First-principles data

Within r2SCAN meta-GGA, trigonal ordered Rb0.5Na0.5ZnP (P-3m1) is found to have a hole mass (in the ab plane) of 0.31 m_e and a hole mass (along c) of 9.6 m_e.
When Au (Fm-3m) is measured, the plasma energy is 9.1 eV (Drude model parameter). Within r2SCAN meta-GGA, hcp gold is found to have a plasma frequency of 9.11 eV, a rms Fermi velocity of 14.2 ×10⁵ m/s, a resistivity times mean free path of 8.46 ×10⁻¹⁶ Ω m², a lowest plasma frequency of 8.99 eV, a highest plasma frequency of 9.17 eV and a resistivity times mean free path along best axis of 8.22 ×10⁻¹⁶ Ω m².
Within r2SCAN meta-GGA, orthorhombic CaYGa3 (Cmcm) is found to have a states at the Fermi level of 0.57 per eV per atom.
Within r²SCAN+rVV10, PtSbS4 (C2/m) is found to have a states at the Fermi level per eV per atom of its element (Pt 5d) of 0.41, a states at the Fermi level per eV per atom of its element (Sb 5s) of 0.69, a states at the Fermi level per eV per atom of its element (Sb 5p) of 0.059 and a states at the Fermi level per eV per atom of its element (S 3p) of 0.64.
monoclinic TaTe3 (P21/m) was studied in r²SCAN+rVV10, where its states at the Fermi level equals 0.26 per eV per atom.
Within r2SCAN meta-GGA, tetragonal Sc2PtAu (P4/mmm) is found to have a states at the Fermi level per eV per atom of its element (Sc 3d) of 0.66, a states at the Fermi level per eV per atom of its element (Pt 5d) of 0.24 and a states at the Fermi level per eV per atom of its element (Au 5d) of 0.10.
monoclinic Sr2PdIn3 (Cm) was studied in r2SCAN meta-GGA, where its permittivity at 633 nm (ε1) equals -4.1 and its permittivity at 633 nm (ε2) equals 22.
Within r2SCAN meta-GGA, trigonal V3Mn8Ga (P3m1) is found to have a magnetic moment of 0.22 μB/atom.